Calculated properties

crystal, symmetry, case, functional, remark, result
interstitial H near the interface of SiO₂ on the polar faces of Al₀.₂₅Ga₀.₇₅N, -, "0.0 Å into the amorphous SiO2 from interface 2, the N face, (000-1), of Al0.25Ga0.75N against SiO2, bonded to 1 O at charge +1, bonded to 1 N at charge -1", HSE06, "one site in one model; shallow levels aren't counted; the H stays a proton, with its electrons on the stack's own atoms; its depth differs with its charge", preferred charge state in the p-type limit (Fermi level at the Al₀.₂₅Ga₀.₇₅N VBM) 1 e; stable charge q at the Al₀.₂₅Ga₀.₇₅N conduction-band edge Fermi level position -1 e
NbSi₂, P6₂22, "dissolved Pt, chemical-potential range limited by precipitation of the pure elements or by vacancies forming spontaneously, without other compounds as competing phases", optB86b-vdW on r²SCAN geometries, not checked against measurements, "activation energy for interstitial diffusion at equilibrium under Nb-rich conditions, referenced to the most stable site 3.79 eV; activation energy for interstitial diffusion at equilibrium under Si-rich conditions, referenced to the most stable site 3.67 eV"
amorphous 10:1:1 indium-gallium-zinc oxide, -, "O atom (bonded to 4 In; 3.62 Å from the defect) at an O vacancy holding one H (charge +1; as H on metal; the missing O was bonded to 3 In and 1 Ga; nearest metals Ga at 1.9 Å, In at 2.3 Å, In at 2.5 Å, In at 2.8 Å and In at 3.5 Å)", r²SCAN, such values missed their lab check; a learned potential made the glass, ¹⁷O quadrupole coupling C_Q (eQV_zz/h) 3.27 MHz; asymmetry ηQ of the quadrupole coupling tensor 0.68
"Si-N bond breaking by H2O (aqueous, Si3N4 cluster model SiF₃-N(SiH₃)₂)", -, associative reaction in pure water with 4 more waters included explicitly, LC-ωPBE-D3(BJ)/SMD//B3LYP-D4, this method missed its lab check; ωB97M-V's Si-N barriers are far below those from measured etch rates, "activation free energy at 25 °C (largest rise from the reactants or any earlier minimum) 33.7 kJ/mol; log₁₀(k_TST/s⁻¹) per bond (pure H₂O, 25 °C) 6.9"
F-43m AlAs containing 6.8×10²⁰ cm⁻³ of Zn_Al defects (3.12% of Al sites), -, "regularly spaced neutral dopants, constrained to the pristine r2SCAN cell, no SO coupling", HSE06 on r²SCAN geometries, this method missed its lab check, calculated shift in bandgap energy from the undoped to the doped crystal (host-like band edges) -0.063 eV
porous methylated silica glass (SiCOH) containing two CH3 groups per three Si (modeled by Si₂₇C₁₈O₄₅H₅₄), -, "reaction Si-CH3 + H2S → Si-SH + CH4 of one molecule with one Si-CH3 bond, single typical site: bond length 1.84 Å, Si under attack with 3 O and 1 C neighbors, departing C with 3 H and 1 Si neighbors and angles to the bond of 110°, 111° and 111°", transition-state theory on r²SCAN+rVV10, not checked against measurements; the glass is a bond-switching model; no tunnelling or back reaction, "log10 of the pre-exponential factor in s⁻¹ at 900 °C, including the zero-point contribution 11.4"
the reaction SiH2I2* → SiHI2* + H* on Si-terminated CoSi2(111) precovered with 0.7 iPr-dad per nm², -, "1.49 nm² cell, iPr-dad: 1,4-diisopropyl-1,4-diazabutadiene", harmonic transition-state theory on RPBE//rev-vdW-DF2, "the saddle is mainly another motion than the bond's breaking; the reactant is unbound in this method, so this means little", "200 °C forward rate constant, log10(k/s⁻¹) 8.7; 300 °C forward rate constant, log10(k/s⁻¹) 9.3; 400 °C forward rate constant, log10(k/s⁻¹) 9.7"
zinc blende GaP, -, "Zn atom occupying a Ga lattice site adjacent to a Cd atom occupying a Ga lattice site, charge -1, spin 1/2, about Cs symmetry, nucleus: Cd with 4 P at 2.48 to 2.55 Å, part of the defect, 2.55 Å from the atom with the most spin", r²SCAN on HSE06 geometries, -, Voronoi spin population of the atom 0.043 electrons
W replacing Ga near the interface of an amorphous SiO₂ layer on amorphous InGaZnO₄, -, 0.3 angstroms inside the InGaZnO₄ (amorphous) from interface 1, r²SCAN, one site in one model; the glass itself may hold the carrier, thermodynamic transition level ε(+3/+2) relative to the valence band maximum of amorphous InGaZnO₄ 1.13 eV
amorphous 3:1:2 indium-gallium-zinc oxide, -, "O atom (bonded to 2 In and 1 Ga; 3.33 Å from the defect) at an O vacancy with one H 2.8 Å away (charge -1; as H on metal; the missing O was bonded to 1 In, 1 Ga and 2 Zn; the metals nearest to the vacant site are Ga at 1.5 Å, In at 1.8 Å, Zn at 2.7 Å, Zn at 2.9 Å and Zn at 3.0 Å)", LAK on r²SCAN geometries, "such values missed their lab check; a learned potential made the glass; it may ionize in a larger cell; metals trap two of the electrons, and in HSE06 such forms are almost never as stable as charge +1", ¹⁷O quadrupole coupling C_Q (eQV_zz/h) 4.50 MHz
"α-quartz SiO₂(0001) bearing 9.7 nm⁻² geminal silanols, OH-to-Cl exchanged at 6.3 nm⁻²", -, "one impact of a neutral 25 eV Ar atom, θi = 0°, aimed at a spot 0.1 Å from the highest-lying Si atom, trajectory line 1.97 Å from Cl lying 2.7 Å above the top and 1.32 Å from H lying 1.7 Å above the top, T = 0 K, depth counted down from the host's highest atom, negative above it", r²SCAN molecular dynamics, "one trajectory, not a mean", instantaneous penetration depth of the projectile at 37.8 fs -2.03 Å; instantaneous penetration depth of the projectile at 44.2 fs -1.44 Å; instantaneous penetration depth of the projectile at 51.1 fs -0.94 Å; instantaneous penetration depth of the projectile at 89.9 fs -0.58 Å; instantaneous penetration depth of the projectile at 211.4 fs -1.01 Å; instantaneous penetration depth of the projectile at 290.9 fs -1.95 Å
a shorted capacitor of polar (Pca21) Hf0.5Zr0.5O2 (001) between W(110) electrodes, -, "8 cation planes thick, ordered alloy, bcc W strained to fit the film, single domain, polarization counted from cubic fluorite, with Sn in place of all the outermost cations at its top interface, polarized away from the top interface", LDA on r²SCAN+rVV10 geometries, not checked against measurements; an interface reacted, electron barrier shift ΔΦe at the upper interface (nonstoichiometric minus stoichiometric) 0.80 eV